DFT results

Task: estimate the DFT-PBEsol result for Co5Ga6Mn in Cmmm, orthorhombic.
Answer: N(E) within ~0.4 eV of E_F 0.628 states/eV per atom, spin polarization near the Fermi level -29.03 % and maximum spin magnetic moment on a single atom 1.697 μB

Task: estimate the GFN1-xTB (tight binding) result for Pt4S7Se3Sn in P3m1, trigonal (at a pressure of 3 GPa).
Answer: N(E) within ~0.4 eV of E_F 0.196 states/eV per atom

Task: estimate the r2SCAN+D3(BJ) result for HfPt2Se8V in P2/m, monoclinic (opposite spins on successive (100) layers).
Answer: N(E) within ~0.4 eV of E_F 0.406 states/eV per atom, maximum spin magnetic moment on a single atom 1.551 μB and ΔE with respect to the FM-initialized state 61.62 meV per V atom

Q: What does MS1 give for MgPt2Zr in P4_2/mmc, tetragonal?
A: The N(E) within ~0.4 eV of E_F is 0.568 states/eV per atom.